compound & space group & system & theory & strain energy [meV per atom] & σ_shear [GPa] \\
\hline
tetragonal Zn7S5Se2 & No. 119 & +3.38% shear deformation between [001] and [100] & PET-OMAD-S+D3(BJ) (machine-learned potential) & 3.067 & 1.495 \\